Simulation summary

We ran rev-vdW-DF2 with spin-orbit coupling on an antiparallel bilayer of WS2 on MoS2 midway between AbA BaB and AbA CbC stacking (stacking listed bottom to top, anions in uppercase, strained to a common in-plane lattice constant, symmetric dual-gate doping, electronic temperature 300 K, fixed atomic positions) (remark: not checked against measurements) and found that its electronic free energy relative to AbA BaB stacking with 3×10¹³ holes per cm² is 22.46 meV per unit cell, its electronic free energy relative to AbA BaB stacking with 1×10¹³ holes per cm² is 22.00 meV per unit cell, its electronic free energy relative to AbA BaB stacking with 0.3×10¹³ holes per cm² is 21.76 meV per unit cell, its electronic free energy relative to AbA BaB stacking with no carriers is 21.65 meV per unit cell, its electronic free energy relative to AbA BaB stacking with 0.3×10¹³ electrons per cm² is 21.67 meV per unit cell and its electronic free energy relative to AbA BaB stacking with 1×10¹³ electrons per cm² is 21.76 meV per unit cell.